Calculated properties

Formula & Symmetry & Case & Functional & Remark & Result \\
\hline
AlCo & Pm$\bar{3}$m, cubic & oxygen trapped by the aluminum vacancy, O neighbors: 1 Co + 4 Al, one Co relocated (Co site → Al site), incl. vacancy formation energy, μ(O) from H$_2$O (reactant) and H$_2$ (product), μ(Al) from elemental Al & r2SCAN+rVV10 on rescaled r2SCAN geometries & not checked against measurements; run without spin, though r2SCAN would give the crystal moments; run without spin, though it lies lower with spin & solution energy E$_{sol}$ excluding zero-point energy 3.89 eV; energy of dissolution (r2SCAN ZPVE included) 3.66 eV \\
SiO$_2$ (amorphous, Si:OH = 6:1, model formula Si$_{36}$O$_{75}$H$_6$) & - & one N2 molecule, site of lowest insertion energy in one supercell, nearest atom of the unperturbed glass 3.17 Å from its center, tightest contact N–O 3.05 Å & PBE0-D3(BJ) on r2SCAN+rVV10 geometries & not checked against measurements; the glass is a bond-switching model & binding energy of the dissolved species in the host (free gas as zero, negative if bound) -0.29 eV \\
hydrogenated amorphous silicon carbide (SiC:H) with 42% H (modelled as Si40C44H60) & - & one He atom, at one cell's lowest site, centred 2.12 Å from the nearest atom of the undisturbed glass, closest contact He to H 2.13 Å & r2SCAN+rVV10 & not checked against measurements; the glass is a bond-switching model & binding energy of the dissolved species in the host (free gas as zero, negative if bound) 0.03 eV; zero-point energy correction to the solution energy 0.03 eV \\
W & Im$\bar{3}$m, cubic & F$_{i}$, ground-state configuration, F adjacent to 4 W, F$_2$ gas as the F reservoir & PBEsol on rescaled r2SCAN geometries & not checked against measurements & solution energy E$_{sol}$ excluding zero-point energy 2.92 eV; energy of dissolution (r2SCAN ZPVE included) 2.99 eV \\
an extra Ru atom in borosilicate glass with four B to 15 Si & - & charge +2, Fermi level at mid-gap, mean over cells' lowest sites & r2SCAN & not checked against measurements; the glass is a bond-switching model & solution energy relative to bulk Ru 6.89 eV; incorporation energy relative to an isolated Ru atom 0.62 eV \\
Ta & Im$\bar{3}$m, cubic & Co$_{i}$ & optB86b-vdW on r2SCAN geometries & not checked against measurements & solution energy of Co relative to bulk Co 2.53 eV \\
ScAl$_3$ & Pm$\bar{3}$m, cubic & Zn$_{Al}$ & PBEsol on r2SCAN geometries & not checked against measurements & E$_{sol}$(Zn), μ_Zn = E$_{bulk}$(Zn), μ_Al = E$_{bulk}$(Al) 0.03 eV \\
Ru & P63/mmc & interstitial B, most stable site, B next to 6 Ru, B taken from α-rhombohedral B & r2SCAN & this method missed its lab check on heats of solution & solution energy E$_{sol}$ excluding zero-point energy 0.97 eV \\
Al$_2$Cu & I4/mcm, tetragonal & C$_{i}$, lowest-energy site, C coordinated by 4 Al, C from CH$_4$ with H$_2$ released & r2SCAN+rVV10 on rescaled r2SCAN geometries & not checked against measurements & solution energy E$_{sol}$ excluding zero-point energy 2.37 eV; energy of dissolution (r2SCAN ZPVE included) 1.81 eV \\
additional sodium atom in the amorphous Ta$_2$O$_5$ matrix & - & q = +1, midgap Fermi level, mean over the most stable site in each supercell & r2SCAN & not checked against measurements; a learned potential made the glass & solution energy relative to bulk Na -3.13 eV; incorporation energy relative to an isolated Na atom -4.20 eV \\
Cu & Fm$\bar{3}$m, cubic & bound vacancy–chlorine pair, Cl neighboring 12 Cu, incl. vacancy formation, μ_Cl from Cl$_2$(g) & PBEsol on rescaled r2SCAN geometries & not checked against measurements & solution energy E$_{sol}$ excluding zero-point energy 1.63 eV; energy of dissolution (r2SCAN ZPVE included) 1.63 eV \\
amorphous phase of SiO$_2$ & - & one CO molecule, site of lowest insertion energy in one supercell, nearest atom of the unperturbed glass 3.05 Å from its center, tightest contact C–O 2.99 Å & r2SCAN on r2SCAN+rVV10 geometries & not checked against measurements; a learned potential made the glass & binding energy of the dissolved species in the host (free gas as zero, negative if bound) -0.04 eV \\